{"formula": "CuAl4InO8", "sg": "R3m", "xc": "GGA-PBEsol", "incompressibility [GPa]": 182}
{"formula": "LiCd2InTe3Se", "sg": "Cm", "xc": "GGA-PBEsol", "incompressibility [GPa]": 34}
{"formula": "Ga5As4Sb", "sg": "Imm2", "xc": "GFN1-xTB (tight binding)", "incompressibility [GPa]": 56}
{"formula": "VNO", "sg": "P2_1/c", "xc": "PET-MAD-S 1.6 (machine-learned potential)", "incompressibility [GPa]": 225}
{"formula": "Be2Cd2STe3", "sg": "Pmm2", "xc": "BLYP+D4", "incompressibility [GPa]": 53}
{"formula": "NbGa", "sg": "Cmmm", "xc": "PET-MAD-S 1.6 (machine-learned potential)", "remark": "doubtful: it relaxed to a cell whose proportions differ from the given one's by over 8%", "incompressibility [GPa]": 122}
{"formula": "Ba2Ca2IBr7", "sg": "Cm", "xc": "PET-OMat-S+D3(BJ) (machine-learned potential)", "incompressibility [GPa]": 12}
{"formula": "BaCdIn3", "sg": "I4mm", "xc": "PET-OMAD-S (machine-learned potential)", "incompressibility [GPa]": 39}